DFT results

Zr3NbSi4C8 (#6), B atom occupying a C lattice site (site 1 of 8), 1 in 16 / HSE06 (remark: doubtful: it includes the strain energy of another functional's geometry) / substitutional energy 0.8 eV
Cd4Zn3Te7 (#160), Ag atom occupying a Cd lattice site (site 1 of 4), 1 in 12 / r2SCAN+D4 (remark: doubtful: it includes the strain energy of another functional's geometry) / substitutional energy 1.4 eV
La4InCl5 (#2), Se atom occupying a Cl lattice site (site 2 of 3), 1 in 20 / HSE06 / substitutional energy -0.7 eV
MgCd3Hg3S7 (#1), Cu atom occupying a Cd lattice site (site 1 of 3), 1 in 6 / r²SCAN / substitutional energy 1.7 eV
ilmenite-type MgGeO3 (#148), Mo atom occupying a Mg lattice site, 1 in 8 / BLYP (remark: doubtful: it includes the strain energy of another functional's geometry) / substitutional energy 5.5 eV
CdB2GeO6 (R-3), Sb substituting for Cd, 1 in 4 / LAK (remark: doubtful: it includes the strain energy of another functional's geometry) / substitutional energy 4.2 eV
SrCa2Te3 (#164), I atom occupying a Te lattice site (next to 3 Ca and 3 Sr), 1 in 12 / SevenNet-0 (machine-learned potential) / substitutional energy -0.3 eV
chalcopyrite CuInSe2 (I-42d), Rh substituting for In, 1 in 8 / PET-OMAD-S (machine-learned potential) / substitutional energy 1.7 eV
KClF6 (#148), Br atom occupying a Cl lattice site, 1 in 4 / r²SCAN (remark: doubtful: two programs disagree under PBEsol) / substitutional energy -2.6 eV
β′-MoO3 (#14), La atom occupying a Mo lattice site (site 2 of 2), 1 in 8 / HSE06 (remark: doubtful: it includes the strain energy of another functional's geometry) / substitutional energy 2.8 eV
beta-AgAlO2, Ca atom occupying an Ag lattice site, 1 in 8 / r²SCAN / substitutional energy -4.6 eV
HfSe3 (#11), Mg atom occupying a Hf lattice site, 1 in 8 / r2SCAN+rVV10 (remark: doubtful) / substitutional energy 3.4 eV
Y7Co2Te2 (#44), P atom occupying a Te lattice site (8-fold site), 1 in 6 / PBEsol / substitutional energy 0.1 eV
Zr5AlC2 (#187), Pb atom occupying an Al lattice site, 1 in 4 / r²SCAN / substitutional energy -0.5 eV
LiCo6Ge6 (#162), Al atom occupying a Ge lattice site (site 3 of 3), 1 in 18 / SevenNet-0 (machine-learned potential) / substitutional energy -0.4 eV
Ta4VC5 (I4/mmm), O substituting for C (next to 6 Ta), 1 in 25 / r²SCAN (remark: doubtful: the cells may differ in a second way, such as a distortion that only some of them made, so their differences needn't come from the stated change) / substitutional energy -2.5 eV
Nb3MoAl2C2 (P3m1), Ta substituting for Nb (site 1 of 3), 1 in 12 / r²SCAN / substitutional energy 0.0 eV
MgCdZn2O4 (I-4), As substituting for O, 1 in 16 / HSE06 (remark: doubtful) / substitutional energy 5.5 eV
Co2Si (#62), Ge atom occupying a Co lattice site (site 1 of 2), 1 in 16 / r²SCAN (remark: doubtful: it includes the strain energy of another functional's geometry) / substitutional energy 1.2 eV
Co2AlSi2 (#164), Au atom occupying an Al lattice site, 1 in 6 / SCAN+rVV10 (remark: doubtful: it includes the strain energy of another functional's geometry) / substitutional energy 2.3 eV
UCrC2 (#62), B atom occupying a C lattice site (6-fold site), 1 in 16 / PET-OMat-S (machine-learned potential) / substitutional energy 0.8 eV
Tl2Au4S3 (#59), Cd atom occupying an Au lattice site (site 2 of 2), 1 in 16 / MACE-MPA-0 (machine-learned potential) / substitutional energy -0.3 eV
AgInTe2 (I-42d), Cd substituting for Ag, 1 in 8 / SOGGA / substitutional energy 0.2 eV
Hf6CoSe2 (P31m), Te substituting for Se, 1 in 6 / vdW-DF3-opt1 (remark: doubtful: it includes the strain energy of another functional's geometry) / substitutional energy 0.9 eV
La2STe2 (#36), Sb atom occupying a Te lattice site (10-fold site), 1 in 12 / TM (remark: doubtful: it includes the strain energy of another functional's geometry) / substitutional energy 2.0 eV
Sc4Ru2GaSn (R-3m), Al substituting for Ga, 1 in 4 / PBEsol / substitutional energy 0.3 eV
K2HgSiTe4 (#121), Au atom occupying a Hg lattice site, 1 in 4 / MACE-MPA-0 (machine-learned potential) / substitutional energy 0.5 eV
Cs3As (P63cm), S substituting for As, 1 in 6 / LDA (remark: doubtful: it includes the strain energy of another functional's geometry) / substitutional energy -1.6 eV
Ge4C (P-1), In substituting for Ge (site 4 of 4), 1 in 24 / PBEsol / substitutional energy 0.9 eV
CaMg5Sc4 (P4/mmm), La substituting for Sc (next to 8 Mg and 6 Sc), 1 in 16 / LDA (remark: doubtful: it includes the strain energy of another functional's geometry) / substitutional energy 0.2 eV
Ti5RuFe4 (#123), Nb atom occupying a Ti lattice site (site 1 of 3), 1 in 20 / MS-B86bl (remark: doubtful: it includes the strain energy of another functional's geometry) / substitutional energy 0.8 eV
NbW3Se6Te2 (#6), Mo atom occupying a W lattice site (site 1 of 3), 1 in 6 / PET-OMat-S (machine-learned potential) (remark: doubtful: it includes the strain energy of another functional's geometry) / substitutional energy -0.4 eV